First-principles data

a-InGaZnO4 (cooling rate 3 K/ps), O atom (neighbours Zn at 1.85 Å (which has 3 O), In at 2.10 Å (4 O), Ga at 2.14 Å (5 O), In at 2.19 Å (6 O); 2.54 Å from the defect) at an O vacancy with one H 2.8 Å away (charge 0; as H on metal; the missing O was bonded to 1 Ga and 3 Zn; the metals nearest to the vacant site are Zn at 1.9 Å, In at 2.2 Å, Zn at 2.6 Å, Zn at 2.7 Å and Zn at 3.1 Å) | r²SCAN (remark: not checked against measurements; a learned potential made the glass; it may ionize in a larger cell; this form is never the stable one in HSE06) | ¹⁷O Fermi contact term -48.4 MHz | oxygen-17 principal hyperfine parameter A of smallest magnitude -40.1 MHz | ¹⁷O HFC tensor principal value of intermediate magnitude -40.5 MHz | ¹⁷O HFC tensor principal value of greatest magnitude -64.6 MHz